Compound  Space group  Theory  E$_{form}$ [eV per atom]
NbPt  P4/mmm, tetragonal  PBEsol  -0.68